## In2AlBSb4 (No. 38)
r2SCAN results
volume: 29.1 Å³ per atom

## Ba2Sr2Ti2Te3Se5 (No. 1)
PET-OMat-S (machine-learned potential) results
remark: doubtful: the cell and its end members may not have kept one structure
ΔE_mix vs. P21/m BaSrTiSe4 and P21/m BaSrTiTe4: 10.88 meV/atom

## AlInGa2S4Se2 (No. 1), +0.8% axial strain in the [010] direction
HSE06 results
calculated E_gap: 1.66 eV

## Ba4CoCuO6 (No. 12)
HSE06 results
max. atomic spin moment ms: 1.796 Bohr magnetons

## Y2Sc2InN5 (Immm)
r2SCAN results
hole conductivity effective mass (directional harmonic mean): 0.443 m₀

## SnGe5 (No. 156), at a pressure of 1.5 GPa
HSE06 results
DOS near EF (about ±0.2 eV): 0.015 states/eV per atom

## Ba2PI (No. 166)
GW (G0W0 from PBE) results
calculated minimum direct energy gap: 2.082 eV

## nickel oxide (No. 166)
LDA results
max. atomic spin moment ms: 1.200 Bohr magnetons
measured: ordered moment 1.8 μB (NaCl type, rhombohedrally distorted, for Ni)

## Ga3AlN2As2 (No. 8)
PBEsol results
minimum optical phonon frequency ω_min at the Γ point (imaginary modes negative): 56.56 cm^-1

## Ca4GaSn (No. 123)
PBEsol results
DOS near EF (about ±0.2 eV): 1.028 states/eV per atom
G_VRH: 13.23 GPa
isotropic Young's modulus in the Voigt–Reuss–Hill (VRH) scheme: 34.60 GPa
second-order elastic constant C11: 44.46 GPa
second-order elastic constant C12: 27.86 GPa
second-order elastic constant C13: 17.56 GPa

## Y2AlInO6 (No. 8)
r²SCAN+D3(BJ)-ATM results
average high-frequency dielectric constant: 3.791
isotropically averaged refractive index n(λ → ∞): 1.947

## NiPt2Fe (P4/mmm)
TM results
magnetic moment per atom: 1.22 μB/atom

## HfZrS3Se (No. 6), -2% axial strain in the [001] direction
HSE06+D3 results
volume: 23.4 Å³ per atom

## Cd2Hg4Te3SSe2 (No. 1)
r2SCAN results
highest Gamma-point phonon wavenumber of the calculated cell: 248.6 cm^-1
ΔE_mix vs. Cmc21 CdHg2S2Se and Cmc21 CdHg2Te2Se: 8.072 meV/atom

## MoTi3Si4 (No. 25)
PBEsol results
remark: without LO-TO splitting
highest optical phonon frequency at Γ: 434 cm^-1

## Zr3C2 (No. 164)
HSE06 results
remark: without LO-TO splitting
highest optical phonon frequency at Γ: 580 cm^-1

## In2Al3P2Sb3 (No. 160)
HSE06 results
E_f: -0.30 eV atom⁻¹

## BaSr3SbBr5 (Imm2)
revM06 results
remark: doubtful: it includes the strain energy of another functional's geometry
ΔE_mix vs. C2/m Sr4SbBr5 and C2/m Ba4SbBr5: -16.31 meV/atom

## CsYSeTe (No. 160), lattice parameters set to CsAcSeTe values
r2SCAN results
average nearest-neighbour interatomic distance: 3.312 Å
mean bond length between the Y site and its 6 nearest neighbours: 3.143 Å

## In2Ga5As7 (No. 160)
PET-OMAD-S (machine-learned potential) results
second-order elastic constant C44: 27.02 GPa
Poisson's ratio (Voigt–Reuss–Hill average): 0.277
empirically predicted hardness HV: 4.690 GPa
longitudinal sound speed in the polycrystalline material: 4.326 km/s
transverse acoustic velocity vT in polycrystalline form: 2.402 km/s
θD from elastic constants: 275.0 K

## LuSeO3F (P21/m)
HSE06 results
crystal density: 5.499 g/cm^3
average nearest-neighbour interatomic distance: 1.842 Å
unit-cell parameter a: 4.329 Å
unit-cell parameter b: 6.915 Å
length of lattice vector c: 6.500 Å
lattice angle β of the conventional cell: 95.00 °

## Cd2SiTe4 (No. 121)
GAM results
θD from elastic constants: 150.2 K

## SrVO2 (No. 12)
HSE06 results
average electron effective mass: 0.70 m₀

## Cu3Au-type PdAu3
PBEsol results
remark: doubtful
DOS near EF (about ±0.2 eV): 0.322 states/eV per atom
mean Fermi velocity ⟨vF⟩: 8.326 10⁵ m/s